hybrid DFT (HSE06) gives an O vacancy with added 2 H near the interface of amorphous Al2O3 on β-Ga2O3(-201) (3.3 Å into the β-Ga2O3 from interface 1) (remark: one site in one model; one charge is only metastable; the passivant doesn't stay bonded at the defect; includes a wider rearrangement of the stack; its depth differs with its charge; this method missed its lab check) a transition level above valence band of β-Ga2O3 (+3/+2) of -0.28 eV.